Calculated properties

compound; case; method; remark; d_min(Rh–Rh) [Å]; longest Rh–Rh bond length [Å]; Rh–S bond length to the adsorbate [Å]
bare Rh(111); "surface Rh atom (bonded to 9 Rh, and to S of the adsorbate; 0.1 Å above the adsorbate-free surface's top heavy atom; one of 2 alike) beside reacted BuSH (split into C4H9S (on Rh) and H (on Rh)), coverage 1.01 per nm²"; r2SCAN+rVV10; other products may be lower; 2.64; 2.80; 2.24